Within HSE06+D3(BJ), Zn₂CuPdSr₄ (P6̄m2) (keeping the Ba₄PdCuZn₂ lattice) is found to have a theoretical bandgap of 0.00 eV.

Within r²SCAN, Co₂Nb (P6₃/mmc) (-4.5% isotropic strain within the (101̄0) plane) (remark: doubtful) is found to have an E_strained − E_unstrained of 41.16 meV per atom and a mean in-plane normal stress in the tension-positive convention of -12.37 GPa.

Within r2SCAN+D3(BJ), CSe2 (P42/mnm) (at 1.5 GPa) is found to have a stiffness matrix element C33 of 21.06 GPa, a stiffness matrix element C44 of 6.81 GPa and a Hill-averaged Poisson ratio of 0.381.

TiSc₂As₃ (P3̄m1) was studied in MACE-MPA-0 (machine-learned potential), where its G_VRH equals 61.82 GPa, its Young's modulus (Voigt–Reuss–Hill average) equals 150.5 GPa, its stiffness matrix element C11 equals 162.6 GPa, its stiffness matrix element C12 equals 39.83 GPa, its stiffness matrix element C13 equals 58.87 GPa and its stiffness matrix element C33 equals 158.3 GPa.

AgRaSF (P4/nmm) (-1.5% axial strain in the [001] direction) was studied in mBJ, where its orientationally averaged effective hole mass (harmonic average) equals 1.211 mₑ.

Within GGA-PBEsol, calcium hydride (CaH₂) (Fm3̄m) is found to have a relative energy vs. the P63/mmc polymorph of 3.08 meV per atom.

Within GGA-PBEsol, RuIrAg3Al5 (Cm) (on the lattice of RuIrCu3Al5) is found to have a N(E) within ~0.2 eV of EF of 0.282 states/eV per atom.

Within GGA-PBEsol, Ta3Nb2VAs3P3 (C2) (+4.5% uniaxial strain along [001], other dimensions held) is found to have an E_strained − E_unstrained of 35.77 meV per atom and a uniaxial stress (tension positive) of 15.11 GPa.

Within MACE-MPA-0 (machine-learned potential), copper(I) phosphate (Cu₃PO₄) (P4̄3m) (remark: without LO-TO splitting) is found to have a maximum zone-center phonon frequency (no LO-TO splitting) of 905 cm-1.

Within GGA-PBEsol, TiFeGe (P63/mmc) is found to have a cell parameter a of 4.136 Å, a c lattice constant of 5.252 Å, a ρ of 7.526 g/cm^3 and a mean distance to the closest neighbouring atom of 2.467 Å.

Within GGA-PBEsol, SnPb₂Hg₂Se₅ (I4/mmm) (at 4 GPa) is found to have a N(E) within ~0.2 eV of EF of 0.227 states/eV per atom.

AgSn (Cmcm) was studied in WC, where its N(E) within ~0.2 eV of EF equals 0.376 states/eV per atom and its avg. Fermi velocity vF equals 10.12 10⁵ m/s.